First-principles data

Crystal & Case & Method & Remark & Lower estimate of log10 of the relative uptake rate, Mo(110) vs. Si3N4, at T = 150 °C & Lower estimate of log10 of the relative uptake rate, Mo(110) vs. Si3N4, at T = 250 °C & Lower estimate of log10 of the relative uptake rate, Mo(110) vs. Si3N4, at T = 350 °C & Maximum log10 ratio of uptake rates, Mo(110) over Si3N4, at 150 °C (upper bound) & Maximum log10 ratio of uptake rates, Mo(110) over Si3N4, at 250 °C (upper bound) & Maximum log10 ratio of uptake rates, Mo(110) over Si3N4, at 350 °C (upper bound) \\
\hline
bare Mo(110) versus amorphous Si3N4 with 4.3 NH2 and 4.3 NH per nm² & initial uptake of Mo(CO)6 after the inhibitor CF3COOH (100 Pa; a full layer wherever it stays), precursor at 10 Pa & transition-state theory on r2SCAN+rVV10 (no better than guessing on published processes) & this method missed its lab check on sticking probabilities; first steps on ideal surfaces, not a film's selectivity; one patch of a glass that a learned potential made; the limits are for a further step that takes 1 s or no time; the slab has a lower form; this approach missed its lab check on selectivity; uptake on Mo(110) is rough; uptake on Si3N4 may be too high & -4.1 & -6.3 & -7.7 & 0.3 & -0.5 & -1.0 \\